Formula, System, Functional, Remark, Result
reaction Ru(dmpd)2* → Ru(CH3C(CH)CHC(CH2)CH3)(dmpd)* + H* on Ru(0001) precovered with 0.6 dmpd per nm², "1.59 nm² cell, dmpd: 2,4-dimethylpentadienyl", harmonic transition-state theory on optB88-vdW//rev-vdW-DF2, "the same calculation in rev-vdW-DF2 missed its lab check on clean surfaces' barriers; may be too fast, as any rise to the separated fragments isn't counted", log10 of the forward rate constant in s⁻¹ (200 °C) 11.8; log10 of the forward rate constant in s⁻¹ (300 °C) 12.1; log10 of the forward rate constant in s⁻¹ (400 °C) 12.3
"SiH3Cl* dissociation to SiH2Cl* and H* on C6H6-precovered (1.7 nm⁻²), Si-terminated C54-TiSi2(111)", surface cell area 1.82 nm², harmonic transition-state theory on RPBE//rev-vdW-DF2, "a pose with a barely broken bond is lower; an adsorbed state may be short-lived; the reactant is unbound in this method, so this means little", log10 of the forward rate constant in s⁻¹ (200 °C) 12.0; log10 of the forward rate constant in s⁻¹ (300 °C) 12.1; log10 of the forward rate constant in s⁻¹ (400 °C) 12.2
HCHO(ads) → HCO(ads) + H(ads) on Mo(110) at a C6H6 precoverage of 1.7 nm⁻², surface cell area 1.75 nm², harmonic transition-state theory on r2SCAN+rVV10//rev-vdW-DF2, the same calculation in rev-vdW-DF2 missed its lab check on clean surfaces' barriers, "log10 of the forward rate constant in s⁻¹ (200 °C) 9.9; log10 of the forward rate constant in s⁻¹ (300 °C) 10.5; log10 of the forward rate constant in s⁻¹ (400 °C) 10.9; log10 of the backward rate constant in s⁻¹ (300 °C, per site at unit coverages) 4.9"
elementary step CH3CHCHC* + * → CH2CHCHC* + H* on Rh(100), -, harmonic transition-state theory on r2SCAN+rVV10//rev-vdW-DF2, the same calculation in rev-vdW-DF2 missed its lab check on barriers, "log10 of the forward rate constant in s⁻¹ (200 °C) 8.2; log10 of the forward rate constant in s⁻¹ (300 °C) 8.9; log10 of the forward rate constant in s⁻¹ (400 °C) 9.4; log10 of the backward rate constant in s⁻¹ (300 °C, per site at unit coverages) 5.7"
the reaction Zr(N(CH3)2)* → Zr(CH3NCH2)* + H* on Al-terminated D023-ZrAl3(110), -, harmonic transition-state theory on rev-vdW-DF2, "this method missed its lab check on barriers; the barrier may be too low, as DFT didn't follow the whole path", "log10 of the forward rate constant in s⁻¹ (200 °C) 5.0; log10 of the forward rate constant in s⁻¹ (300 °C) 6.2; log10 of the forward rate constant in s⁻¹ (400 °C) 7.0; log10 of the backward rate constant in s⁻¹ (300 °C, per site at unit coverages) 8.1"
dissociation of adsorbed Nb(CH3)3Cl2 into Nb(CH3)3Cl* and Cl* on Si-terminated NbSi2(10-12) bearing 6.5 CH3 per nm², surface cell area 1.53 nm², harmonic transition-state theory on rev-vdW-DF2, "this method missed its lab check on clean surfaces' barriers; the surface itself rearranges; the barrier may be far too high, as the path may not begin at the reactant's lowest pose; the layer rearranges into a higher form than its reference, and a lower one may exist; may include a further rebuilding of the surface; no saddle was found on the path; may be too fast, as any rise to the separated fragments isn't counted", log10 of the forward rate constant in s⁻¹ (200 °C) -10.0; log10 of the forward rate constant in s⁻¹ (300 °C) -6.6; log10 of the forward rate constant in s⁻¹ (400 °C) -4.3
reaction Al(CH3CH(CH2)CH3)3* → Al(CH3CH(CH2)CH3)2* + CH3CH(CH2)CH3* on Al-terminated RuAl(100) precovered with 1.9 tmm per nm², "1.61 nm² cell, tmm: trimethylenemethane", harmonic transition-state theory on rev-vdW-DF2, "this method missed its lab check on clean surfaces' barriers; may be too fast, as any rise to the separated fragments isn't counted", log10 of the forward rate constant in s⁻¹ (200 °C) 3.2; log10 of the forward rate constant in s⁻¹ (300 °C) 4.6; log10 of the forward rate constant in s⁻¹ (400 °C) 5.7
the reaction Mo(N(CH3)2)4* → Mo(N(CH3)2)3* + N(CH3)2* on Si-terminated tetragonal MoSi2(112) precovered with 4.8 I per nm², 1.65 nm² cell, harmonic transition-state theory on optB88-vdW//rev-vdW-DF2, "the same calculation in rev-vdW-DF2 missed its lab check on clean surfaces' barriers; includes a transfer of charge that depends on the cell, and is probably overstated; the surface itself rearranges; the layer rearranges into a higher form than its reference, and a lower one may exist; only an estimate, as no saddle converged; may be too fast, as any rise to the separated fragments isn't counted", log10 of the forward rate constant in s⁻¹ (200 °C) -4.2; log10 of the forward rate constant in s⁻¹ (300 °C) -1.7; log10 of the forward rate constant in s⁻¹ (400 °C) 0.1
"SiH3CH3(ads) → CH3(ads) + SiH3(ads) on CoSi(100) (Co/Si termination, Co precoverage 20.5 nm⁻²)", surface cell area 1.17 nm², harmonic transition-state theory on r2SCAN+rVV10//rev-vdW-DF2, "the same calculation in rev-vdW-DF2 missed its lab check on clean surfaces' barriers; the energy of spin polarization is rev-vdW-DF2's; a pose with a barely broken bond is lower; an adsorbed state may be short-lived; it may split as it lands; the path may rise further; only an estimate, as no saddle converged; the slab's lower magnetic state isn't used; further bonds break past the saddle", log10 of the forward rate constant in s⁻¹ (200 °C) 10.2; log10 of the forward rate constant in s⁻¹ (300 °C) 10.5; log10 of the forward rate constant in s⁻¹ (400 °C) 10.8
"H-loss step CH3C(O)CHCCH2* → CH3C(O)CHCCH* + H* on the ScSi(010) slab (Sc/Si-terminated, bulk cell edges c < a < b)", -, harmonic transition-state theory on optB88-vdW//rev-vdW-DF2, the same calculation in rev-vdW-DF2 missed its lab check on barriers, "log10 of the forward rate constant in s⁻¹ (200 °C) 4.7; log10 of the forward rate constant in s⁻¹ (300 °C) 6.2; log10 of the forward rate constant in s⁻¹ (400 °C) 7.2; log10 of the backward rate constant in s⁻¹ (300 °C, per site at unit coverages) 5.0; log10 of the reaction probability per collision from the gas (300 °C) 0.0"
the reaction SiCl2OCH(CH3)2* → CH3CH(CH3)O* + SiCl2* on Si/Ti-terminated Ti5Si3(0001), -, harmonic transition-state theory on RPBE//rev-vdW-DF2, "the program warned about an electronic state; the barrier may be too low, as DFT didn't follow the whole path", "log10 of the forward rate constant in s⁻¹ (200 °C) 5.1; log10 of the forward rate constant in s⁻¹ (300 °C) 6.5; log10 of the forward rate constant in s⁻¹ (400 °C) 7.5; log10 of the backward rate constant in s⁻¹ (300 °C, per site at unit coverages) -0.8"
conversion of surface-bound Al(CH3)3F and WF5 into surface-bound Al(CH3)2F and W(CH3)F5 on W(110), -, harmonic transition-state theory on r2SCAN+rVV10//rev-vdW-DF2, "the same calculation in rev-vdW-DF2 missed its lab check on barriers; a pose with a barely broken bond is lower; a lower path, on which other bonds change too, may exist; the path's real top is probably higher; a lower minimum lies just before the saddle; only an estimate, as no saddle converged; further bonds break past the saddle", "log10 of the forward rate constant in s⁻¹ (200 °C, per site at unit coverages) 5.2; log10 of the forward rate constant in s⁻¹ (300 °C, per site at unit coverages) 6.6; log10 of the forward rate constant in s⁻¹ (400 °C, per site at unit coverages) 7.5"
the reaction Hf(NH3)(Cp)* → Hf(Cp)* + NH3* on Hf/N-terminated HfN(100), -, harmonic transition-state theory on r2SCAN+rVV10//rev-vdW-DF2, "the same calculation in rev-vdW-DF2 missed its lab check on barriers; only an estimate, as no saddle converged", "log10 of the forward rate constant in s⁻¹ (200 °C) 10.1; log10 of the forward rate constant in s⁻¹ (300 °C) 10.7; log10 of the forward rate constant in s⁻¹ (400 °C) 11.1; log10 of the backward rate constant in s⁻¹ (300 °C, per site at unit coverages) 7.0"
the reaction Ir(CH2CHCHCH2)(Cp)* + O* → Ir(CH2CHCCH2)(Cp)* + OH* on Ir(111) precovered with 7.4 O per nm², 1.61 nm² cell, harmonic transition-state theory on rev-vdW-DF2, "this method missed its lab check on clean surfaces' barriers; the barrier may be too high, as the path starts above the reactants' lowest state; a lower path, on which other bonds change too, may exist; may be too fast, as any rise to the separated fragments isn't counted", "log10 of the forward rate constant in s⁻¹ (200 °C, per site at unit coverages) -1.3; log10 of the forward rate constant in s⁻¹ (300 °C, per site at unit coverages) 1.4; log10 of the forward rate constant in s⁻¹ (400 °C, per site at unit coverages) 3.3"
reaction AlH3(N(CH3)3)* → AlH3* + N(CH3)3* on Al/Co-terminated CoAl(110) precovered with 3.3 PF3 per nm², surface cell area 0.91 nm², harmonic transition-state theory on RPBE//rev-vdW-DF2, "no saddle, and the path may rise further; may be too fast, as any rise to the separated fragments isn't counted", "log10 of the forward rate constant in s⁻¹ (200 °C) 11.6; log10 of the forward rate constant in s⁻¹ (300 °C) 12.1; log10 of the forward rate constant in s⁻¹ (400 °C) 12.6; log10 of the reaction probability per collision from the gas (300 °C, if the layer doesn't block it) 0.0"
reaction Cu(Me-amd)* → Cu(CH3NC(CH3)NCH2)* + H* on Al-terminated θ-CuAl2(001) precovered with 16.4 H per nm², "1.46 nm² cell, Me-amd: N,N'-dimethylacetamidinate", harmonic transition-state theory on RPBE//rev-vdW-DF2, "the surface itself rearranges; the layer rearranges into a higher form than its reference, and a lower one may exist; an adsorbed state may be short-lived; it may split as it lands; the barrier may be too high, as the path starts above the reactants' lowest state; the search may have missed a lower arrangement of the layer; may include a further rebuilding of the surface; may be too fast, as any rise to the separated fragments isn't counted", log10 of the forward rate constant in s⁻¹ (200 °C) -7.9; log10 of the forward rate constant in s⁻¹ (300 °C) -4.4; log10 of the forward rate constant in s⁻¹ (400 °C) -1.9
dissociation of adsorbed CH2CHCH2 into adsorbed CH2CHCH and H on Al(CH3)-precovered Al/Rh-terminated RhAl(110) (4.0 Al(CH3)/nm²), surface cell area 1.01 nm², harmonic transition-state theory on rev-vdW-DF2, this method missed its lab check on clean surfaces' barriers, "log10 of the forward rate constant in s⁻¹ (200 °C) 2.4; log10 of the forward rate constant in s⁻¹ (300 °C) 4.3; log10 of the forward rate constant in s⁻¹ (400 °C) 5.6; log10 of the backward rate constant in s⁻¹ (300 °C, per site at unit coverages) 8.3"
reaction cyclo[C(CHC)CCHCHCH]* → cyclo[CCCHCHCH]* + CHC* on Al-terminated Ni2Al3(10-11), -, harmonic transition-state theory on rev-vdW-DF2, this method missed its lab check on barriers, "log10 of the forward rate constant in s⁻¹ (200 °C) -3.8; log10 of the forward rate constant in s⁻¹ (300 °C) -0.9; log10 of the forward rate constant in s⁻¹ (400 °C) 1.2; log10 of the backward rate constant in s⁻¹ (300 °C, per site at unit coverages) -0.3"
reaction SiH3CH3* → CH3* + SiH3* on Si-terminated CoSi2(111) precovered with 4.0 (Cp) per nm², surface cell area 1.49 nm², harmonic transition-state theory on rev-vdW-DF2, "this method missed its lab check on clean surfaces' barriers; the layer has a lower arrangement that the search missed; the barrier may be too high, as the path starts above the reactants' lowest state; a structure isn't fully relaxed; the barrier may be too low, as DFT didn't follow the whole path", "log10 of the forward rate constant in s⁻¹ (200 °C) -14.4; log10 of the forward rate constant in s⁻¹ (300 °C) -9.5; log10 of the forward rate constant in s⁻¹ (400 °C) -6.0; log10 of the reaction probability per collision from the gas (300 °C, if the layer doesn't block it) -22.0"
reaction OH* → H* + O* on Ru/Si-terminated CsCl-type RuSi(110) precovered with 12.3 Si per nm², surface cell area 0.97 nm², harmonic transition-state theory on RPBE//rev-vdW-DF2, -, "log10 of the forward rate constant in s⁻¹ (200 °C) 6.3; log10 of the forward rate constant in s⁻¹ (300 °C) 7.4; log10 of the forward rate constant in s⁻¹ (400 °C) 8.2; log10 of the backward rate constant in s⁻¹ (300 °C, per site at unit coverages) -2.8"
adsorbed Al(CH3)2Cl → adsorbed Al(CH3)2 + adsorbed Cl on Al/Ni-terminated NiAl(110) bearing 2.4 acac ligands per nm², "1.64 nm² cell, acac: acetylacetonate", harmonic transition-state theory on RPBE//rev-vdW-DF2, "the saddle has no imaginary mode on a rigid slab; may be too fast, as any rise to the separated fragments isn't counted; the reactant is unbound in this method, so this means little", log10 of the forward rate constant in s⁻¹ (200 °C) 12.4; log10 of the forward rate constant in s⁻¹ (300 °C) 12.4; log10 of the forward rate constant in s⁻¹ (400 °C) 12.5
the reaction Al(iPr-amd)Cl* → AlCl* + iPr-amd* on Al/Cu-terminated η2-CuAl(001) (axes b < c < a), "iPr-amd: N,N'-diisopropylacetamidinate", harmonic transition-state theory on optB88-vdW//rev-vdW-DF2, the same calculation in rev-vdW-DF2 missed its lab check on barriers; DFT didn't follow the whole path, "log10 of the forward rate constant in s⁻¹ (200 °C) -2.0; log10 of the forward rate constant in s⁻¹ (300 °C) 0.9; log10 of the forward rate constant in s⁻¹ (400 °C) 2.9; log10 of the backward rate constant in s⁻¹ (300 °C, per site at unit coverages) 3.0"
HCN* → CH* + N* on Si-terminated tetragonal WSi2(112) with 12.1 N/nm² preadsorbed, surface cell area 1.24 nm², harmonic transition-state theory on rev-vdW-DF2, "this method missed its lab check on clean surfaces' barriers; the surface itself rearranges; the layer rearranges into a lower form than its reference; the layer has a lower arrangement that the search missed; the barrier may be too high, as the path starts above the reactants' lowest state; the saddle has no imaginary mode on a rigid slab; counts from the reactant's rearranged layer; the top may be too high, as its layer is in a higher form than the reactant's; may include a further rebuilding of the surface; a lower path, on which other bonds change too, may exist; the barrier may be too low, as DFT didn't follow the whole path", log10 of the forward rate constant in s⁻¹ (200 °C) -6.6; log10 of the forward rate constant in s⁻¹ (300 °C) -3.2; log10 of the forward rate constant in s⁻¹ (400 °C) -0.8